First-principles data

When Ru2CoAgAl6 (space group Amm2) (at 20 GPa) is calculated with r²SCAN, the volume is 12.5 Å³ per atom.

We ran GGA-PBEsol on LaCuTiO₄ (space group P4/nmm, tetragonal) (at a pressure of 9 GPa) and found that its volume is 11.5 Å³ per atom.

When Fr₄CdP₂ (space group R-3m, rhombohedral) is calculated with r2SCAN+SOC, the volume is 47.6 Å³ per atom.

We ran HSE on Ga₄AlBP₆ (space group P3m1, trigonal) and found that its volume is 18.9 Å³ per atom.